Simulation summary

tetragonal SrPbTi2O6 [#107] / DFT-PBE / lattice parameter a: 5.534 Å / unit-cell edge length c: 8.394 Å
monoclinic RbNaH2O2 [#6], under +1% of biaxial strain in the (001) plane (on the ordered crystal's own axes) / DFT-HSE06 / computed maximum gap around the Fermi energy: 4.106 eV / computed occupied-unoccupied gap: 4.106 eV